{"formula": "MnBr2", "sg": "C2/m, #12", "case": "at p = 1.5 GPa", "xc": "rev-vdW-DF2", "maximum distance from Br to its first-shell neighbors [Å]": 2.662, "volumetric change [%]": -5.711}
{"formula": "Ru2Cl5Br", "sg": "Amm2, #38", "xc": "PBE+D3(BJ)", "maximum distance from Br to its first-shell neighbors [Å]": 2.482}
{"formula": "PbBr2", "sg": "Cmce, #64", "case": "+0.5% (001) biaxial strain", "xc": "rev-vdW-DF2", "maximum distance from Br to its first-shell neighbors [Å]": 3.062}
{"formula": "Bi4AsO4Br", "sg": "C2/m, #12", "case": "-1% uniaxial strain parallel to [100]", "xc": "DFT (PBE)", "maximum distance from Br to its first-shell neighbors [Å]": 4.224, "mean transverse normal strain [%]": 0.201}